Computed values

La6UO12 in R-3, rhombohedral by HSE → computed least direct gap 3.76 eV, computed band gap with spin-orbit coupling 3.61 eV
LaScTe3 in Pnma, orthorhombic by HSE → computed least direct gap 0.23 eV, density 6.23 g/cm³, energy above competing phases 36 meV/atom